Computed values

ordered In<sub>0.5</sub>Ga<sub>1.5</sub>NAs (space group Cm) (under 3 GPa pressure) was studied in HSE06, where its density of states within about 0.2 eV of the Fermi level equals 0.044 states/eV per atom.
Within BEEF-vdW, La<sub>3</sub>Rh<sub>2</sub>CdGa<sub>2</sub> (space group Amm2) (at the lattice parameters of La<sub>3</sub>Rh<sub>2</sub>InGa<sub>2</sub>) is found to have a density of states within about 0.2 eV of the Fermi level of 0.823 states/eV per atom.
Within HSE06, α-Pt<sub>2</sub>Si (uniaxial strain ∥ [110]: +2%) is found to have a density of states within about 0.2 eV of the Fermi level of 0.223 states/eV per atom, a mean Fermi velocity of 11.66 10⁵ m/s, an energy relative to the unstrained cell of 7.206 meV/atom and a uniaxial stress, positive in tension of 7.148 GPa.
Within BLYP, PdNi<sub>2</sub>B (space group Cmcm) (-0.5% (001) biaxial strain) is found to have a density of states within about 0.2 eV of the Fermi level of 0.597 states/eV per atom.
Within HSEsol, Sc<sub>2</sub>FeAl<sub>4</sub>Ga<sub>2</sub> (space group I4/mmm) (at the lattice parameters of Sc<sub>2</sub>FeAl<sub>4</sub>Si<sub>2</sub>) is found to have a density of states within about 0.2 eV of the Fermi level of 0.319 states/eV per atom.
Within mBEEF, TiTaRuCo3 (space group R3m) is found to have a density of states within about 0.2 eV of the Fermi level of 1.272 states/eV per atom.
Within HSE06, Ga<sub>3</sub>AlN<sub>3</sub>Sb (space group Pm) is found to have a density of states within about 0.2 eV of the Fermi level of 0.106 states/eV per atom.
Within r2SCAN+D3(BJ), NbMoS<sub>4</sub> (space group R3m) (under 4.5 GPa pressure) (remark: doubtful: the average over energy may be far from the value at the Fermi level itself, and can even change the other way) is found to have a density of states within about 0.2 eV of the Fermi level of 0.412 states/eV per atom.